Simulation summary

* wurtzite GaN (P63mc), vacancy of Ga next to interstitial H, charge 0, spin 1, about Cs symmetry, nucleus: Ga with 4 N at 1.93 to 1.94 Å, 1.94 Å from the atom with the most spin, mean of 2 alike: hybrid DFT (HSE06) (remark: the isotropic part lacks core polarization) gallium-69 contact hyperfine constant -48.0 MHz, Ga-69 dipolar hyperfine constant A_dip (A∥ = A_iso + 2A_dip) 1.86 MHz